Computed values

When the (10-10) face of rhombohedral Rh4TiMg3 (space group R-3m, rhombohedral) (3.8 Å film) is calculated with HSE06 hybrid DFT (remark: doubtful), the density of states within about 0.2 eV of the Fermi level is 0.368 states/eV per atom.

When Rb5AuO2Te (space group P4/mmm) is calculated with HSE06 hybrid DFT, the onset of strong absorption (10 per μm) is 3.816 eV, the reflectance at 589 nm is 9.286 %, the refractive index at 589 nm is 1.877, the extinction coefficient at 589 nm is 0.000, the refractive index at 193 nm is 1.906 and the extinction coefficient at 193 nm is 1.149.

We ran PET-OMat-S (machine-learned potential) on the neutral point defect La_In (11-fold site) in tetragonal In5RuLa (space group P4/mmm, tetragonal) (28-atom cell, from the pure elements) and found that its defect formation energy is 0.0 eV.

When tetragonal SnAg3 (space group I4/mmm, tetragonal) is calculated with r2SCAN meta-GGA, the density of states within about 0.2 eV of the Fermi level is 0.276 states/eV per atom and the mean Fermi velocity is 9.585 10⁵ m/s.